DFT results

| Crystal | Symmetry | System | Method | Remark | Result |
|---|---|---|---|---|---|
| oxygen vacancy in amorphous In–Zn–O (In:Zn = 1:5) | - | 150-atom model no. 1, EF = E_CBM, chemical potential from ½O₂ | HISS | a learned potential made the glass; not checked against measurements | E_form (q = 0, most stable site) 2.49 eV |
| neutral N atom interacting with a neutral Cd atom in vacuum | - | state: lowest found, energy reference: free atoms | scalar-relativistic Hartree-Fock | not checked against measurements | interaction energy ΔE_int at 0.15 Å 11006.2 eV; interaction energy ΔE_int at 0.2 Å 6436.2 eV; interaction energy ΔE_int at 0.25 Å 4011.8 eV; interaction energy ΔE_int at 0.3 Å 2622.7 eV; interaction energy ΔE_int at 0.35 Å 1798.0 eV; interaction energy ΔE_int at 0.4 Å 1286.2 eV |
| amorphous InZnO_x (In/Zn = 1/3) | - | In atom (bonded to 4 O and 1 H; to 5 O without the defect; 1.87 Å from the defect) at an O vacancy holding one H (charge +1; as H on metal; the missing O was bonded to 2 In and 2 Zn; nearest metals Zn at 1.8 Å, In at 2.2 Å, In at 2.4 Å, Zn at 2.6 Å and Zn at 3.0 Å) | r2SCAN | such values missed their lab check, which had only other elements; a learned potential made the glass | C_Q(¹¹⁵In) 288 MHz; electric field gradient asymmetry parameter 0.23 |
| the gas-phase reaction HCl + cyclo[OSiH2OSiH2OSiH2] → HOSiH2OSiH2OSiH2Cl | - | second reactant: a molecular model of a siloxane ring of three Si; surface modeled: silica | transition-state theory with Eckart tunneling on r2SCAN-D4//ωB97X-D3(BJ) | not checked against measurements; part of the path wasn't followed, so the barrier may be higher | log10 of the high-pressure-limit rate constant (cm³ molecule⁻¹ s⁻¹) at 100 °C -23.7; log10 of the high-pressure-limit rate constant (cm³ molecule⁻¹ s⁻¹) at 200 °C -21.3; log10 of the high-pressure-limit rate constant (cm³ molecule⁻¹ s⁻¹) at 300 °C -19.7; log10 of the high-pressure-limit rate constant (cm³ molecule⁻¹ s⁻¹) at 400 °C -18.6 |
| dissociation of cyclo[CH(SiH₃)CHCHCHCH]* into cyclo[CH(SiH₂)CHCHCHCH]* and H* on the Si-terminated IrSi(011) surface (axes b < a < c) | - | - | rev-vdW-DF2 | it probably has a faster way to split; DFT didn't follow the whole path | d(Si–H) at the transition state for the bond being cleaved 1.67 Å; TS imaginary mode frequency with a frozen slab (absolute value) 91 cm^-1; net atomic Bader charges summed over the adsorbate in the transition state -0.96 e; zero-point energy contribution to the forward activation barrier -0.10 eV |
| wurtzite ZnO | - | Al_Zn-Vac_Zn complex, charge +1, spin 1, about Cs symmetry, nucleus: Zn with 4 O at 1.93 to 2.01 Å, 2.01 Å from the atom with the most spin, mean of 2 alike | DD-PBE0 on HSE06 geometries | - | ⁶⁷Zn quadrupolar coupling constant CQ 17.1 MHz; site spin magnetisation (Voronoi-cell integration) 0.009 electrons |
| gaseous CH3CCH | - | 10 Pa diluted in 100 Pa N₂ | unimolecular rate theory on r2SCAN-D4//PBE0-D3(BJ) | the same calculation in ωB97M-V missed its lab check on main-group rates; faster routes may be missing | log10 of the upper limit to the total single-step unimolecular decomposition rate in s⁻¹ at 100 °C -32.4; log10 of the upper limit to the total single-step unimolecular decomposition rate in s⁻¹ at 200 °C -22.3; log10 of the upper limit to the total single-step unimolecular decomposition rate in s⁻¹ at 300 °C -15.7; log10 of the upper limit to the total single-step unimolecular decomposition rate in s⁻¹ at 400 °C -11.2; minimum possible temperature for the overall single-step unimolecular decomposition rate to reach 0.01 s⁻¹ 800 °C |
| amorphous In-Ga-Zn-O (In:Ga:Zn = 1:2:1) | - | O atom (bonded to 1 In, 1 Ga and 2 Zn at 1.87 to 2.36 Å), pristine, quenched model 2 | r2SCAN | such values missed their lab check; a learned potential made the glass | ¹⁷O NMR quadrupolar coupling parameter C_Q -2.49 MHz; electric field gradient asymmetry parameter 0.84 |
| amorphous Si3N4 with 4.3 NH2 and 4.3 NH per nm² | - | reaction [C5H9O2]* + HfCp(NMe2)3 → NMe2* + [C5H9O2]Hf(C5H5)(NMe2)2 (HfCp(NMe2)3 = (cyclopentadienyl)tris(dimethylamido)hafnium) at a full inhibitor layer of pivalic acid (bound by tBuCOOH + NH2* → C5H9O2* + NH3; 3.4 per nm²), 1.16 nm² cell, gas at 10 Pa | transition-state theory on rev-vdW-DF2//r2SCAN+rVV10 | not checked against measurements; from a constrained structure, not a true saddle; its edge-sharing tetrahedra may be unusually reactive; one patch of a glass that a learned potential made; other bonds change too; the slab has a lower form; with estimated vibrations | Arrhenius activation energy of the reaction from the adsorbed state at 250 °C 6.68 eV; log10 of the first-order rate constant for reaction of the adsorbed species, in s⁻¹, at 250 °C -53.4; base-10 logarithm of the reactive sticking coefficient, 250 °C -67.1 |
| Al₃Zr | Pm-3m | randomly located zirconium vacancy defects (V_Zr), c = 5.8/100 per lattice site, or 23% relative to Zr sites only | LDA on PBEsol geometries | - | N(EF) 0.33 states/(eV atom) |
| gas-phase dissociative ionization e⁻ + BCl(NMe2) → B(NMe2)⁺ + Cl + 2 e⁻ | - | - | PBE0-D3(BJ)//ωB97X-D3(BJ) | not checked against measurements | thermodynamic threshold energy at 0 K 12.19 eV |
| complex formation in water (C₂H₃O₃⁻ + [In(H₂O)₆]³⁺ ⇌ [In(C₂H₃O₃)(H₂O)₄]²⁺ + 2 H₂O) | - | ligand, in any protonation state: glycolate | ωB97M-V/SMD//B3LYP-D4 with no outer waters | this method missed its lab check; the method's mean absolute error on like measurements is 8.1 log units | log K for binding at 25 °C 10.0; standard Gibbs energy of reaction (ΔrG°) at 25 °C -57.2 kJ/mol |